Computed values

AgCu2Sn4 in C2/m by r²SCAN -> Debye temperature from elastic wave velocities 191.3 K
B2CaSe4 in Cccm, #66 by r²SCAN -> Debye temperature from elastic wave velocities 311.1 K
PSc2Se in Pmmn, #59, in the unit cell of Sc2AsSe by GGA-PBEsol -> Debye temperature from elastic wave velocities 445.2 K
AgPd2Sr2 in C2/c, #15 by r²SCAN -> Debye temperature from elastic wave velocities 203.0 K
Ru2Sc3Zn4 in C2/m, #12 by GGA-PBEsol -> Debye temperature from elastic wave velocities 288.1 K
CdPbTe2 in P4/mmm by SG4 -> Debye temperature from elastic wave velocities 180.3 K
GeIrMnMo in F-43m, #216 by GGA-PBEsol (remark: doubtful) -> Debye temperature from elastic wave velocities 392.9 K
Co2Nb3Si4Ti in C2, #5 by GGA-PBEsol -> Debye temperature from elastic wave velocities 603.5 K
Al4As3GaP2 in I-4m2, #119 by HSE -> Debye temperature from elastic wave velocities 437.0 K
AgAu3Nb6 in Amm2, #38 by r²SCAN -> Debye temperature from elastic wave velocities 294.5 K
Ga5PRu6 in Immm, #71 by GGA-PBEsol -> Debye temperature from elastic wave velocities 414.1 K
K2PdS2 in Cmc21 by r²SCAN -> Debye temperature from elastic wave velocities 242.0 K
Li7Nb12O24 in P-1, #2 by GGA-PBEsol -> Debye temperature from elastic wave velocities 519.3 K
AlAs2B4P3 in Imm2, #44 by GFN1-xTB (tight binding) -> Debye temperature from elastic wave velocities 677.6 K
Ag2Ni in P-3m1, #164 by SOGGA11 -> Debye temperature from elastic wave velocities 255.3 K
Ta5Pb in Cmmm by HSE -> Debye temperature from elastic wave velocities 272.2 K